monoclinic Hg2Cd2S3Se (space group Pm, monoclinic) | r2SCAN (remark: doubtful) | hole eff. mass (directional harmonic avg.) 0.143 mₑ